Calculated properties

Compound  Space group  Method  Calculated smallest direct gap [eV]  Calculated Eg^SOC [eV]
CdBaPH  R3̄m  HSE06  1.93  1.38